| Formula | Space group | System | Theory | Result |
|---|---|---|---|---|
| BeHg3Te4 | Amm2 | - | r2SCAN+D3(BJ) | volume 31.4 Å³ per atom |
| Ag2ZnCl4 | I-4 | Ga substituting for Zn, 1 in 5 | PBEsol | net spin moment of the cell 0.926 μB; largest spin moment on one atom 0.254 μB |
| Co4PdNi3 | C2/m | Ni_Co (q = 0) (next to 9 Co and 3 Ni), 32-atom supercell, referenced to the pure elements | r²SCAN | formation energy 0.00 eV |
| Fe2AlSi | Pm-3m | V_Al (q = 0) (8-fold site), 32 atoms/cell | vdW-DF2 | density of states within about 0.4 eV of the Fermi level 0.750 states/eV per atom; spin polarisation near the Fermi level -38.78 %; net spin moment of the cell 5.772 μB; largest spin moment on one atom 0.715 μB |